Simulation summary

We ran r2SCAN+rVV10 on the trigonal magnesium bromide(0001) surface (P-3m1) and found that its E_surf is 0.10 J/m².

We ran r²SCAN on the hexagonal CoBe2(10-10) surface (P-62m) (remark: perhaps lowered by a distortion) and found that its E_surf is 2.25 J/m².

When a (201) slab of hexachlorobenzene (C6Cl6) is calculated with r2SCAN+rVV10, the E_surf is 0.13 J/m².

When the orthorhombic ThPtSb3(102) surface (Pbcm) is calculated with r²SCAN, the E_surf is 0.72 J/m².

We ran r²SCAN on the (10-10) surface of La4YbSi3O13 (P63) and found that its E_surf is 1.49 J/m².

We ran PBEsol on the rhombohedral Cs6CdTl6Ge6(3-2-12) surface (R-3) (remark: perhaps lowered by a distortion) and found that its E_surf is 0.23 J/m².

When the tetragonal bismuth oxytelluride(001) surface (I4/mmm) is calculated with r2SCAN+rVV10, the E_surf is 0.65 J/m².

When the monoclinic K2CuHgSiAs3(110) surface (Pm) is calculated with r2SCAN+rVV10, the E_surf is 0.43 J/m².

When the trigonal MgHfAgB3(0001) surface (P-3m1) is calculated with r²SCAN, the E_surf is 0.88 J/m².

We ran r²SCAN on the (113) surface of IrZnGa (Fdd2) and found that its E_surf is 1.48 J/m².

When the (001) surface of Nb6PbTe (P4/nmm) is calculated with r2SCAN+rVV10, the E_surf is 0.29 J/m².

When the monoclinic KNaSb2Se4(22-1) surface (P2/c) is calculated with r2SCAN+rVV10, the E_surf is 0.32 J/m².

When the tetragonal CsLiZn2Te3(111) surface (P42/mmc) is calculated with r2SCAN+rVV10, the E_surf is 0.29 J/m².

When the orthorhombic LuHf3C4(010) surface (Cmmm) is calculated with r²SCAN, the E_surf is 1.78 J/m².

We ran r2SCAN+rVV10 on the cubic nitrogen trifluoride(111) surface (Fd-3) and found that its E_surf is 0.03 J/m².

When the hexagonal ThAu2Sn(11-20) surface (P63/mmc) is calculated with r²SCAN, the E_surf is 1.14 J/m².

When the orthorhombic Mg2HgCdS4(110) surface (Pmn21) is calculated with r²SCAN, the E_surf is 0.45 J/m².

We ran r²SCAN on the chalcopyrite BeGeP2(211) surface and found that its E_surf is 1.22 J/m².

We ran PBEsol on the cubic BeAl2Se4(211) surface (Fd-3m) and found that its E_surf is 0.44 J/m².

We ran r²SCAN on the (100) surface of CsCuGeTe3 (P4cc) and found that its E_surf is 0.13 J/m².

When the (110) surface of HgAl2SnP4 (I-4) is calculated with r²SCAN (remark: may be polar), the E_surf is 0.87 J/m².

We ran r2SCAN+rVV10 on the (110) surface of K2InAlSn4 (Cc) (remark: may be polar) and found that its E_surf is 0.66 J/m².

We ran r²SCAN on the hexagonal Al3BS6(10-12) surface (P63) and found that its E_surf is 0.41 J/m².

We ran r²SCAN on the tetragonal ZrCr2(001) surface (I41/amd) and found that its E_surf is 1.99 J/m².

We ran r2SCAN+rVV10 on the hexagonal AuMo3Te3(12-30) surface (P63/m) (remark: perhaps lowered by a distortion) and found that its E_surf is 0.36 J/m².

We ran r2SCAN+rVV10 on the trigonal ScTa2S6(10-12) surface (P-31m) and found that its E_surf is 0.43 J/m².

We ran r2SCAN+rVV10 on the tetragonal InAl4P5(120) surface (I-4) and found that its E_surf is 1.10 J/m².

When the (111) surface of TmS2 (P4/nmm) is calculated with r2SCAN+rVV10, the E_surf is 0.74 J/m².

We ran r²SCAN on the cubic V3W(111) surface (Fm-3m) and found that its E_surf is 2.80 J/m².

When the (021) surface of Tl2Sn2S5 (C2/c) is calculated with r2SCAN+rVV10, the E_surf is 0.34 J/m².

We ran r²SCAN on the tetragonal MnCu3(110) surface (P4/mmm) and found that its E_surf is 1.61 J/m².

When the orthorhombic RbPrCdSe3(011) surface (Cmcm) is calculated with r2SCAN+rVV10, the E_surf is 0.48 J/m².